Simulation summary

1. crystalline HfV on an a-HfO2 substrate, interfacial oxygen 7 nm⁻²: r2SCAN with HSE06 band edges (remark: a learned potential made the glass; doubtful) hole barrier height 4.471 eV
2. crystalline MoC on an a-HfSiO4 substrate: r2SCAN with HSE06 band edges (remark: a learned potential made the glass; doubtful) hole barrier height 4.065 eV
3. Ti(10-10) [P6_3/mmc]/InSb(110) [F-43m] stack: r2SCAN+rVV10 with HSE06 band edges (remark: this method failed a lab check: a barrier's change between two metals on one substrate) hole barrier height 0.45 eV
4. Sr3Pt on an a-Al2O3 substrate: r2SCAN with HSE06 band edges (remark: a learned potential made the glass; doubtful) hole barrier height 5.218 eV
5. WY on an a-HfO2 substrate: r2SCAN with HSE06 band edges (remark: a learned potential made the glass; doubtful) hole barrier height 4.502 eV
6. crystalline Pt on an a-ZrO2 substrate, interfacial oxygen 2 nm⁻²: r2SCAN with HSE06 band edges (remark: a learned potential made the glass; doubtful) hole barrier height 2.256 eV
7. crystalline Ir3Ni on an a-HfO2 substrate, interfacial oxygen 7 nm⁻²: r2SCAN with HSE06 band edges (remark: a learned potential made the glass; doubtful) hole barrier height 1.97 eV
8. crystalline TaZrC2 on an a-HfO2 substrate, interfacial oxygen 7 nm⁻²: r2SCAN with HSE06 band edges (remark: a learned potential made the glass; doubtful) hole barrier height 4.185 eV